Simulation summary

Within r²SCAN-D4//ωB97X-D3(BJ), the gas-phase dissociative ionization e⁻ + IrMe(CO)3 → IrMe(CO)2⁺ + CO + 2 e⁻ (remark: not checked against measurements) is found to have a thermodynamic energy threshold E_thr at 0 K of 10.28 eV.
Within r²SCAN-D4//ωB97X-D3(BJ), the gas-phase dissociative electron attachment e⁻ + disilazane → SiH3NH + SiH3⁻ (remark: not checked against measurements) is found to have a thermodynamic energy threshold E_thr at 0 K of 3.02 eV.
Within r²SCAN-D4//ωB97X-D3(BJ), the gas-phase ion-pair formation e⁻ + Zn(OSiMe3)2 → Zn(OSiMe3)⁺ (rearranged) + OSiMe3⁻ + e⁻ (remark: not checked against measurements) is found to have a thermodynamic energy threshold E_thr at 0 K of 7.61 eV.
dissociative electron capture by gaseous C₂F₅I to give CF₃CFI + F⁻ (parent molecule: pentafluoroiodoethane) was studied in CCSD(T)//ωB97X-D3(BJ) (remark: not checked against measurements), where its thermodynamic energy threshold E_thr at 0 K equals 1.51 eV.
the ionizing collision of an electron with a free AsOBr₂ molecule producing AsBr₂ + O⁺ + 2e was studied in r²SCAN-D4//ωB97X-D3(BJ) (remark: not checked against measurements), where its thermodynamic energy threshold E_thr at 0 K equals 17.25 eV.
the dissociative attachment process e + GeO(OH) → O + Ge(OH)⁻ in the gas phase was studied in B2GP-PLYP-D3(BJ)//ωB97X-D3(BJ) (remark: not checked against measurements), where its thermodynamic energy threshold E_thr at 0 K equals 3.39 eV.
the gas-phase DEA pathway from BH₃(OH₂) to H plus a BH₂(OH₂)⁻ ion consisting of weakly bound subunits was studied in PBE0-D3(BJ)//ωB97X-D3(BJ) (remark: not checked against measurements), where its thermodynamic energy threshold E_thr at 0 K equals 0.90 eV.
Within B2GP-PLYP-D3(BJ)//ωB97X-D3(BJ), the gas-phase dissociative ionization e⁻ + RhH(CO)4 → RhH(CO)3 + CO⁺ + 2 e⁻ (remark: not checked against measurements) is found to have a thermodynamic energy threshold E_thr at 0 K of 14.97 eV.
dissociative electron capture by gaseous SiOBr₂ to give SiOBr + Br⁻ was studied in B2GP-PLYP-D3(BJ)//ωB97X-D3(BJ) (remark: not checked against measurements), where its thermodynamic energy threshold E_thr at 0 K equals 0.27 eV.
Within r²SCAN-D4//ωB97X-D3(BJ), the gas-phase dissociative ionization e⁻ + SiMe3(tBu) → SiMe2(tBu) + CH3⁺ + 2 e⁻ (remark: not checked against measurements) is found to have a thermodynamic energy threshold E_thr at 0 K of 13.76 eV.
Within B2GP-PLYP-D3(BJ)//ωB97X-D3(BJ), the gas-phase ion-pair formation e⁻ + ZnCl(dmae) → Zn(dmae)⁺ + Cl⁻ + e⁻ (dmae: 2-dimethylaminoethoxo) (remark: not checked against measurements) is found to have a thermodynamic energy threshold E_thr at 0 K of 7.69 eV.
the gas-phase dissociative ionization e⁻ + AsH2(NEtMe) → AsH2 + NEtMe⁺ (rearranged) + 2 e⁻ was studied in ωB97M-V//ωB97X-D3(BJ) (remark: not checked against measurements), where its thermodynamic energy threshold E_thr at 0 K equals 7.40 eV.